Calculated properties

ZB GaAs, Pt at an interstitial site; DFT-r2SCAN; d<sub>min</sub>(Pt–Ga), q = 0 2.40 Å